DFT results

formula  symmetry  functional  r2SCAN full-QHA average linear CTE at 300 K [ppm/K]  percentage of the positive CTE contribution offset by negative-Grüneisen modes at 300 K (r2SCAN) [%]
Ni2La3B2N3  #139  r²SCAN  10.5  0.00
Heusler MnRu2Si  #225  r²SCAN  7.8  0.00
CrVO4-type VInO4  -  r²SCAN  4.8  9
W3Ta  #71  r²SCAN  4.7  0.00